With r²SCAN-D4//ωB97X-D3(BJ), we obtain for SiBr2I⁻ formation by electron attachment to gas-phase SiHBr2I with loss of a neutral hydrogen atom (remark: not checked against measurements) an E_th (thermochemical, 0 K) of 0.48 eV.
With B2GP-PLYP-D3(BJ)//ωB97X-D3(BJ), we obtain for the gas-phase ion-pair formation e⁻ + Se(SiMe3)F → SeF⁻ + SiMe3⁺ + e⁻ (remark: not checked against measurements) an E_th (thermochemical, 0 K) of 7.32 eV.
With r²SCAN-D4//ωB97X-D3(BJ), we obtain for InH⁻ formation by electron attachment to gas-phase InHCl with loss of a neutral chlorine atom (remark: not checked against measurements) an E_th (thermochemical, 0 K) of 2.48 eV.
Calculations on the gas-phase dissociative ionization e⁻ + InMe2Cl → InMe2 + Cl⁺ + 2 e⁻ with r²SCAN-D4//ωB97X-D3(BJ) (remark: not checked against measurements) yield an E_th (thermochemical, 0 K) of 17.32 eV.